First-principles data

[PBEsol + a Boltzmann size-effect model] IrTa (Pmma, orthorhombic), single-crystalline, (100) top surface, in-plane current with I ⟂ [010], specularity parameter p = 0 at all surfaces (remark: not checked against measurements; its bulk resistivity comes from a calculation that missed its lab check; the lattice has imaginary phonons at 295 K in one or more functionals): resistivity of a 5 nm wide square wire at 295 K = 39.1 micro-ohm cm, resistivity of a 10 nm wide square wire at 295 K = 32.3 micro-ohm cm, resistivity of a 20 nm wide square wire at 295 K = 29.0 micro-ohm cm
[PBEsol + a Boltzmann size-effect model] YCoGe2 (Cmcm), averaged over orientations, single crystal with fully diffuse surfaces (remark: not checked against measurements; its bulk resistivity comes from a calculation that missed its lab check): resistivity of a 5 nm wide square wire at 295 K = 70.0 micro-ohm cm, resistivity of a 10 nm wide square wire at 295 K = 49.4 micro-ohm cm, resistivity of a 20 nm wide square wire at 295 K = 39.3 micro-ohm cm, resistivity of a 50 nm wide square wire at 295 K = 33.7 micro-ohm cm